Calculated properties

Compound & Space group & Case & Method & Remark & Result \\
\hline
monoclinic ZrO$_{2}$ & - & defect pair of niobium substituting for zirconium and a vacant oxygen site, charge -2, spin 1/2, on the O site with 4 Zr at a mean 2.21 Å, about C1 symmetry, nucleus: Nb with 6 O at 2.07 to 2.36 Å, part of the defect and with the most spin & HSE06 & not checked against measurements & ⁹³Nb quadrupolar coupling constant (C$_{Q}$) -19.6 MHz; η 0.87 \\
Ge-I & - & substitutional niobium dopant, at the measured lattice, charge -1, spin 1, about Td symmetry, nucleus: Nb with 4 Ge at 2.53 Å, part of the defect and with the most spin & DD-PBE0 on HSE06 geometries & not checked against measurements & ⁹³Nb quadrupolar coupling constant (C$_{Q}$) 0.00 MHz \\
monoclinic HfO$_{2}$ & P2$_{1}$/c & defect pair of niobium substituting for hafnium and an oxygen interstitial, charge -2, spin 1/2, about C1 symmetry, nucleus: Nb with 8 O at 2.03 to 2.37 Å, part of the defect and with the most spin & HSE06 & not checked against measurements & ⁹³Nb quadrupolar coupling constant (C$_{Q}$) 79.7 MHz; η 0.64 \\
corundum (Al$_{2}$O$_{3}$) & - & niobium substituting for aluminum, charge +1, spin 1/2, about C1 symmetry, nucleus: Nb with 6 O at 1.90 to 2.09 Å, part of the defect and with the most spin & HSE06 & not checked against measurements & ⁹³Nb quadrupolar coupling constant (C$_{Q}$) -93.1 MHz; η 0.27 \\